Calculated properties

AlAgMg₂Se₄ [I-42m], (1 0 0) facet, 8.9 Å film by HSEsol → electron affinity 4.50 eV
IrV₉ [C2/m], (1 1 0) facet, 7.9 Å film by LDA → work function 3.90 eV
In₃CuRh₂La₃ [P-62m], (10-10) facet, 19.5 Å film by PET-OMAD-S (machine-learned potential) → surface energy 0.99 J/m2
Rh₅Cr [P-62m], (10-10) facet, 16.0 Å film by HSE → density of states within about 0.2 eV of the Fermi level 0.887 states/eV per atom